Calculated properties

Sr2TiRuO6 (P4/mmm), [100], [001] shear strain component = +3% | PBE | net magnetic moment 0.07 μB/atom
MnNiP2S6, 2D slab, uniaxial strain εxx = -1%, x ∥ shortest lattice vector | PBE | net magnetic moment 0.70 μB/atom
cubic CaRuO3 | HSE06 | net magnetic moment 0.40 μB/atom
CoZn2O3 (Cmc21), ferromagnetic configuration | PBEsol | net magnetic moment 0.51 μB/atom